crystal	method	remark	distance to the nearest Co atom (at its lowest site) [Å]	height above the clean surface's outermost atom (at its lowest site) [Å]	Bader charge (at its lowest site) [e]	magnitude of its Hirshfeld spin moment (at its lowest site) [μB]
Mo monomer on Co(0001) with a quarter of the first-layer atoms replaced by Ni	RPBE	functionals disagree on its spin; the added element's arrangement is assumed	2.23	1.58	0.37	1.06